Computed values

Q: What does HSE give for SnTiF8 (Cmmm)?
A: The theoretical minimum direct band gap is 5.97 eV and the theoretical band gap in the presence of spin-orbit coupling is 5.95 eV.

Q: What does r²SCAN give for TiNbN2 (P4/mmm)?
A: The total magnetic moment per atom is 0.00 μ_B/atom.

Q: What does r²SCAN give for Pt4Ni7Te (P4/mmm)?
A: The largest atomic magnetic moment is 0.98 μ_B, the magnetization is 0.37 T, the abs((N_↑ − N_↓)/(N_↑ + N_↓)) at EF is 41 % and the min(E_non-FM) − EFM is 88 meV per magnetic atom.

Q: What does r²SCAN give for AlFe3Si2 (P4/mmm)?
A: The average volume per atom is 10.5 Å³/atom.

Task: estimate the r²SCAN result for ZrScCuBa3O7 (P4/nmm).
Answer: formation energy -3.10 eV atom⁻¹

Q: What does r²SCAN give for the AlBeNi2(110) surface (Fm-3m) (spin-unpolarized)?
A: The E_surf is 1.99 J m-2.

Task: estimate the r²SCAN result for the Cu3Co8V5Ti3Si8(021) surface (Pmm2) (spin-unpolarized) (remark: may be polar).
Answer: E_surf 2.57 J m-2

Q: What does r²SCAN give for a neutral N vacancy in RbB4CN3 (Pccn) (N-rich)?
A: The E_form is 7.14 eV.

When NdNiAl (Fe2P type, P-62m) is measured, the saturation moment per atom is 0.533 μB (printed per rare-earth atom).
Q: What does r²SCAN give for NdNiAl (Pnma) (remark: 4f moments left out)?
A: The total magnetic moment per atom is 0.00 μ_B/atom.

Q: What does r²SCAN give for the (10-14) surface of Co3Al5O12 (R3) (no spin)?
A: The E_surf is 1.89 J m-2.

Q: What does r²SCAN give for Ir2Ca5ICl (R3m)?
A: The average volume per atom is 28.9 Å³/atom.

Task: estimate the r²SCAN result for the Mo4Zr9O3(10-10) surface (P63/mmc).
Answer: E_surf 1.75 J m-2

Q: What does r2SCAN+rVV10 give for YBi12Cu6O14Se6 (P4mm)?
A: The average volume per atom is 17.2 Å³/atom.

Task: estimate the HSE result for ThTeSe (Pnma).
Answer: theoretical electronic band gap 0.59 eV

Q: What does HSE give for Sc15GdBa16O40 (Pm)?
A: The theoretical electronic band gap is 4.15 eV.

Q: What does r²SCAN give for Zr9C4O2 (P-3c1)?
A: The K0 is 181 GPa.

Q: What does r²SCAN give for Hf2Pt6B (Fm-3m)?
A: The crystal density is 18.26 g/cm^3, the energy above the convex hull of competing phases is 232 meV per atom, the E_coh is 6.68 eV atom⁻¹ and the D(EF) is 0.94 per eV per atom.

Q: What does r²SCAN give for NiSc3 (Cmcm) (remark: the magnetic order is undecided)?
A: The total magnetic moment per atom is 0.25 μ_B/atom.

Q: What does r²SCAN give for Mg45Y12Lu (R3m)?
A: The crystal density is 2.67 g/cm^3, the energy above the convex hull of competing phases is 28 meV per atom, the E_coh is 2.31 eV atom⁻¹ and the D(EF) is 0.63 per eV per atom.

Task: estimate the r²SCAN result for the HgLa2O2Te2(001) surface (P42/nmc).
Answer: E_surf 0.42 J m-2

Q: What does r²SCAN give for the (331) surface of HoPd2Pb (Fm-3m)?
A: The E_surf is 1.14 J m-2.

Task: estimate the RPBE result for the Ga5Mn2(100) surface (P4/mbm).
Answer: RPBE adsorption energy of O -0.14 eV

Q: What does r2SCAN+rVV10 give for Li2TeO4 (P21/c) (no spin)?
A: The formation energy is -1.71 eV atom⁻¹.

Q: What does r²SCAN give for Zr2Ge2SbTe (Pmma)?
A: The total magnetic moment per atom is 0.00 μ_B/atom.